Computed values

## (100)-oriented Si0.5Ge0.5 in the 2×1 dimer reconstruction with one chemisorbed H at every dimer atom, surface Ge atom (bonded to H and 2 Ge, and to N of the adsorbate; level with the adsorbate-free surface's top heavy atom) beside reacted NF3 (split into F2N (on Ge) and F (on Si)), areal coverage of 0.82 per square nanometer
r²SCAN+rVV10 results
remark: one random arrangement of the alloy; other products may be lower
d(Ge–H): 1.54 Å
length of the Ge–Ge bond: 2.43 Å
d(Ge–N_ads): 1.98 Å